Calculated properties

1. monoclinic ZrO2, substitutional Au on the Zr site, net charge -1 e: r²SCAN (remark: such values missed their lab check) initial-state O 1s binding-energy shift from the perfect crystal (mean over 2 atoms 2.0 Å from the defect's centre, the 3rd highest in value of 3 sorts there) 0.48 eV, initial-state O 1s binding-energy shift from the perfect crystal (one atom 2.0 Å from the defect's centre, the 2nd highest in value of 3 sorts there) 0.55 eV, initial-state O 1s binding-energy shift from the perfect crystal (one atom 2.0 Å from the defect's centre, the highest in value of 3 sorts there) 0.73 eV, initial-state O 1s binding-energy shift from the perfect crystal (one atom 2.9 Å from the defect's centre) -0.72 eV, initial-state O 1s binding-energy shift from the perfect crystal (one atom 3.0 Å from the defect's centre, the 3rd highest in value of 3 sorts there) -0.84 eV, initial-state O 1s binding-energy shift from the perfect crystal (one atom 3.0 Å from the defect's centre, the 2nd highest in value of 3 sorts there) -0.64 eV
2. monoclinic HfO2 [P21/c, no. 14], pair made of substitutional Nb on the Hf site and substitutional C on the O site, O site (3 × Hf, 2.04–2.14 Å), q = +3: r²SCAN (remark: such values missed their lab check) initial-state O 1s binding-energy shift from the perfect crystal (one atom 3.4 Å from the defect's centre) 0.51 eV, initial-state O 1s binding-energy shift from the perfect crystal (one atom 3.8 Å from the defect's centre) 0.56 eV, initial-state O 1s binding-energy shift from the perfect crystal (one atom 3.9 Å from the defect's centre) 0.45 eV, initial-state O 1s binding-energy shift from the perfect crystal (one atom 4.1 Å from the defect's centre, the lower in value of 2 sorts there) 0.66 eV, initial-state O 1s binding-energy shift from the perfect crystal (one atom 4.1 Å from the defect's centre, the higher in value of 2 sorts there) 0.88 eV
3. ordered Hf0.5Zr0.5O2 [Pc, no. 7], pair made of substitutional Si on the Hf site and substitutional Mg on the Hf site, polar orthorhombic, layer-by-layer Hf/Zr ordering on (001), defect charge -2: r²SCAN (remark: such values missed their lab check) initial-state O 1s binding-energy shift from the perfect crystal (one atom 3.2 Å from the defect's centre, the 2nd highest in value of 3 sorts there) -0.70 eV, initial-state O 1s binding-energy shift from the perfect crystal (one atom 3.2 Å from the defect's centre, the highest in value of 3 sorts there) -0.45 eV, initial-state O 1s binding-energy shift from the perfect crystal (one atom 3.8 Å from the defect's centre) -0.67 eV, initial-state O 1s binding-energy shift from the perfect crystal (one atom 3.9 Å from the defect's centre) -0.92 eV, initial-state O 1s binding-energy shift from the perfect crystal (one atom 4.0 Å from the defect's centre) -0.64 eV, initial-state O 1s binding-energy shift from the perfect crystal (one atom 4.4 Å from the defect's centre) -0.54 eV